loss of one H atom from adsorbed SiH4 to the Mo(110) surface, leaving SiH3* and H*, at an iodine precoverage of 6.2 atoms per nm², 1.12 nm² of surface per periodic cell / rev-vdW-DF2 (remark: this method missed its lab check on clean surfaces' barriers; an adsorbed state may be short-lived; the saddle is mainly another motion than the bond's breaking) / reverse reaction barrier with respect to separately adsorbed products: 1.30 eV
the reaction CH3CH(CH3)CH3* → CH3CH(CH2)CH3* + H* on Al-terminated γ-TiAl(110) precovered with 4.4 Al(CH3) per nm², 1.37 nm² cell / RPBE//rev-vdW-DF2 / reverse reaction barrier with respect to separately adsorbed products: 0.93 eV / E_TS relative to the gas-phase reactant: 2.64 eV / transition-state energy relative to that on the clean surface, both referenced to the gas phase: 0.68 eV
the reaction SiH2Cl2* → SiHCl2* + H* on Ni-terminated δ-Ni2Si(100) (axes b < a < c) precovered with 5.7 CO per nm², 1.05 nm² cell / rev-vdW-DF2 (remark: this method missed its lab check on clean surfaces' barriers; the layer rearranges into a higher form than its reference, and a lower one may exist) / reverse reaction barrier with respect to separately adsorbed products: 0.08 eV / E_TS relative to the gas-phase reactant: -1.25 eV / transition-state energy relative to that on the clean surface, both referenced to the gas phase: 0.54 eV
Si2H6* + Cl* → SiH3SiH2* + HCl* on TaSi2(10-12) (Si termination, precovered with 9.2 Cl per nm²), 1.53 nm² of surface per periodic cell / rev-vdW-DF2 (remark: this method missed its lab check on clean surfaces' barriers; the surface itself rearranges; the layer rearranges into a higher form than its reference, and a lower one may exist; the layer has a lower arrangement that the search missed; the barrier may be too high, as the path starts above the reactants' lowest state; may include a further rebuilding of the surface; the layer is metastable) / reverse reaction barrier with respect to separately adsorbed products: 2.01 eV
H2* + Cl* → HCl* + H* on CoAl(110) (Al/Co termination, precovered with 7.7 Cl per nm²), 0.91 nm² of surface per periodic cell / rev-vdW-DF2 (remark: this method missed its lab check on clean surfaces' barriers; DFT didn't follow the whole path) / reverse reaction barrier with respect to separately adsorbed products: 0.60 eV
Si3H8* → SiH3SiH2SiH2* + H* step on a CoSi(100) slab with Co/Si termination and 2.6 acac per nm² already adsorbed, 1.56 nm² cell, acac: acetylacetonate / rev-vdW-DF2 (remark: this method missed its lab check on clean surfaces' barriers) / reverse reaction barrier with respect to separately adsorbed products: 0.61 eV / E_TS relative to the gas-phase reactant: -0.88 eV
reaction H2* + I* → HI* + H* on Al-terminated Al3Ti(110) precovered with 6.4 I per nm², 1.4 nm² of surface per periodic cell / rev-vdW-DF2 (remark: this method missed its lab check on clean surfaces' barriers; the layer has a lower arrangement that the search missed; the surface itself rearranges; a reactant or product has no intact minimum) / reverse reaction barrier with respect to separately adsorbed products: 0.76 eV
SiH3CH3* → SiH2CH3* + H* reaction on CH3-precovered (8.2 CH3/nm²) RuSi(110) of CsCl type with Ru/Si termination, 0.97 nm² of surface per periodic cell / RPBE//rev-vdW-DF2 (remark: the surface itself rearranges; the layer rearranges into a higher form than its reference, and a lower one may exist) / reverse reaction barrier with respect to separately adsorbed products: 0.40 eV / E_TS relative to the gas-phase reactant: 1.28 eV / transition-state energy relative to that on the clean surface, both referenced to the gas phase: 1.76 eV